Zr5Sn3C (21-30) in P6_3/mcm; GGA-PBEsol; vacuum work function 4.39 eV
Ti3CBi (1 1 1) in Pm-3m; r2SCAN+rVV10; vacuum work function 4.30 eV
AuCdSb in F-43m, (100) surface; r²SCAN; vacuum work function 4.46 eV
HfWRe in Imma, (011) surface; r²SCAN; vacuum work function 3.15 eV
Rh2Bi3 (11-20) in P6_3/mmc; r²SCAN; vacuum work function 4.38 eV
Dy2Rh3Si (01-12) in R-3m; r²SCAN; vacuum work function 3.68 eV
Zr5O2N4 (1 3 1) in C2/m; r²SCAN; vacuum work function 2.25 eV
Y5Ir2O12 (1 1 -2) in C2/m; r²SCAN; vacuum work function 4.57 eV
ThAl3 (0001) in P6_3/mmc; GGA-PBEsol; vacuum work function 3.86 eV
DyTl in Pm-3m, (111) surface; r²SCAN; vacuum work function 3.66 eV
TaFe2B2 (1 1 2) in I4/mmm; r²SCAN; vacuum work function 4.82 eV
Y3AlN (2 1 1) in Pm-3m; r2SCAN+rVV10; vacuum work function 2.96 eV
LuPt (2 1 0) in Pnma; r²SCAN; vacuum work function 3.64 eV
LuNiGa4 (0 1 0) in Cmcm, non-spin-polarized; r²SCAN; vacuum work function 4.38 eV
Nb10C7 (1 5 1) in C2/m; LDA; vacuum work function 4.08 eV
Ta4NiB in P4/mcc, (201) surface, no spin; r²SCAN; vacuum work function 3.96 eV